Computed values

rev-vdW-DF2 gives cleavage of SiH2Cl2* into SiHCl2* + H* on a NbSi2(10-12) slab terminated by Si and pre-covered by 7.8 CH3O per nm² (in-plane cell area 1.53 nm²) (remark: the saddle has no imaginary mode on a rigid slab; the surface itself rearranges; the layer rearranges into a higher form than its reference, and a lower one may exist) a Si-H distance in the transition state (breaking bond) of 1.88 Å, a net Bader charge on the adsorbate in the transition state of -0.78 e and a zero-point correction to the forward barrier of -0.07 eV.

rev-vdW-DF2 gives the surface reaction SiH4* → SiH3* + H* over Ru(0001) at a Me-amd coverage of 3.1 per nm² (1.59 nm² cell, Me-amd: N,N'-dimethylacetamidinate) a Si-H distance in the transition state (breaking bond) of 2.02 Å, a magnitude of the transition state's imaginary frequency (rigid slab) of 215 cm-1, a net Bader charge on the adsorbate in the transition state of 0.12 e and a zero-point correction to the forward barrier of -0.02 eV.

rev-vdW-DF2 predicts that Si3H8* → SiH3SiHSiH3* + H* on Co/Si-terminated CoSi(100) with 2.6 acac per nm² (1.56 nm² cell, acac: acetylacetonate) has a Si-H distance in the transition state (breaking bond) of 2.83 Å, a magnitude of the transition state's imaginary frequency (rigid slab) of 451 cm-1, a net Bader charge on the adsorbate in the transition state of -0.29 e and a zero-point correction to the forward barrier of -0.06 eV.

rev-vdW-DF2 gives the reaction SiH3Cl* → SiH2Cl* + H* on Ni-terminated δ-Ni2Si(100) (axes b < a < c) precovered with 13.4 Si per nm² (1.05 nm² cell) (remark: the surface itself rearranges) a Si-H distance in the transition state (breaking bond) of 1.66 Å, a magnitude of the transition state's imaginary frequency (rigid slab) of 206 cm-1, a net Bader charge on the adsorbate in the transition state of -0.25 e and a zero-point correction to the forward barrier of -0.08 eV.